Calculations on gaseous W(OtBu)5 with PBE0-D3(BJ) yield a shortest W-O distance (centre to ligand) of 1.827 Å, a longest W-O distance (centre to ligand) of 1.944 Å, an intrinsic atomic orbital charge on the central W of 1.81 e and a Bader charge on the central W of 2.83 e.

Calculations on gaseous W(OEt)5 with PBE0-D3(BJ) yield a shortest W-O distance (centre to ligand) of 1.855 Å, a longest W-O distance (centre to ligand) of 1.938 Å, an intrinsic atomic orbital charge on the central W of 1.81 e and a Bader charge on the central W of 2.80 e.

With PBE0-D3(BJ), we obtain for gaseous W(OEt)6 a shortest W-O distance (centre to ligand) of 1.873 Å, a longest W-O distance (centre to ligand) of 1.924 Å, an intrinsic atomic orbital charge on the central W of 2.01 e and a Bader charge on the central W of 3.23 e.

With ωB97X-D3(BJ), we obtain for gaseous WOCl4(OMe2)⁺ (doublet, cation of: tetrachloro(dimethyl ether)oxotungsten) a shortest W-O distance (center to ligand) of 1.657 Å, a longest W-O distance (center to ligand) of 2.314 Å, a shortest W-Cl distance (center to ligand) of 2.217 Å, a longest W-Cl distance (center to ligand) of 2.413 Å, a smallest Cl-W-Cl angle of 63 degrees and a largest Cl-W-Cl angle of 154 degrees.

With ωB97X-D3(BJ), we obtain for gaseous WO2H(OiPr)⁺ (doublet, cation of: hydrido(isopropoxo)dioxotungsten) a shortest W-O distance (center to ligand) of 1.681 Å, a longest W-O distance (center to ligand) of 1.991 Å, a W-H distance (center to ligand) of 1.716 Å, a smallest H-W-O angle of 105 degrees, a largest H-W-O angle of 118 degrees and a smallest O-W-O angle of 108 degrees.

Calculations on gaseous WO2(OiPr)2 (name: diisopropoxodioxotungsten) with ωB97X-D3(BJ) yield a shortest W-O distance (center to ligand) of 1.709 Å, a longest W-O distance (center to ligand) of 1.863 Å, a smallest O-W-O angle of 108 degrees and a largest O-W-O angle of 110 degrees.

With ωB97X-D3(BJ), we obtain for gaseous WO2(OiPr)2⁺ (doublet, cation of: diisopropoxodioxotungsten) a shortest W-O distance (center to ligand) of 1.682 Å, a longest W-O distance (center to ligand) of 1.869 Å, a smallest O-W-O angle of 102 degrees and a largest O-W-O angle of 112 degrees.

Calculations on gaseous WO2H(OiPr) (name: hydrido(isopropoxo)dioxotungsten) with ωB97X-D3(BJ) yield a shortest W-O distance (center to ligand) of 1.702 Å, a longest W-O distance (center to ligand) of 1.852 Å, a W-H distance (center to ligand) of 1.727 Å, a smallest H-W-O angle of 105 degrees, a largest H-W-O angle of 109 degrees and a smallest O-W-O angle of 110 degrees.

With PBE0-D3(BJ), we obtain for gaseous [WO2Cl2]2 a shortest W-O distance (centre to ligand) of 1.671 Å, a longest W-O distance (centre to ligand) of 1.912 Å, a W-Cl distance (centre to ligand) of 2.271 Å, an intrinsic atomic orbital charge on the central W of 1.77 e, a Bader charge on the central W of 2.87 e and a distance between the two central atoms of 2.995 Å.

With ωB97X-D3(BJ), we obtain for gaseous WO(OMe)⁺ (triplet, cation of: methoxooxotungsten) (remark: a ground state's spin is unsure) a shortest W-O distance (center to ligand) of 1.658 Å, a longest W-O distance (center to ligand) of 1.794 Å and a O-W-O angle of 115 degrees.

Calculations on gaseous WO2F2⁺ (doublet, cation of: difluorodioxotungsten) with ωB97X-D3(BJ) yield a shortest W-O distance (center to ligand) of 1.672 Å, a longest W-O distance (center to ligand) of 1.799 Å, a W-F distance (center to ligand) of 1.802 Å, a F-W-F angle of 116 degrees, a smallest F-W-O angle of 109 degrees and a largest F-W-O angle of 111 degrees.

Calculations on gaseous WO(OMe)2⁺ (doublet, cation of: dimethoxooxotungsten) with ωB97X-D3(BJ) yield a shortest W-O distance (center to ligand) of 1.671 Å, a longest W-O distance (center to ligand) of 1.799 Å, a smallest O-W-O angle of 114 degrees and a largest O-W-O angle of 124 degrees.

Calculations on gaseous WO2(OH)2⁺ (doublet, cation of: dihydroxodioxotungsten) with ωB97X-D3(BJ) yield a shortest W-O distance (center to ligand) of 1.670 Å, a longest W-O distance (center to ligand) of 1.848 Å, a smallest O-W-O angle of 100 degrees and a largest O-W-O angle of 112 degrees.

With PBE0-D3(BJ), we obtain for gaseous WOCl4(OH2) a shortest W-O distance (centre to ligand) of 1.665 Å, a longest W-O distance (centre to ligand) of 2.420 Å, a shortest W-Cl distance (centre to ligand) of 2.284 Å, a longest W-Cl distance (centre to ligand) of 2.315 Å, an intrinsic atomic orbital charge on the central W of 1.55 e and a Bader charge on the central W of 2.73 e.